Simulation summary

compound & case & theory & mean strain-clamped static permittivity, electronic plus ionic & lowest principal static dielectric constant at constant strain & middle eigenvalue of the static dielectric tensor at fixed strain & highest principal component of the static clamped-strain permittivity \\
\hline
Tb-doped m-HfO$_{2}$ (P21/c), 12.5 cat% Tb, with 3.12% compensating O vacancies & stress-free, one quasi-random Hf28Tb4O62 cell & DFT-LDA & 17.3 & 14.9 & 17.7 & 19.3 \\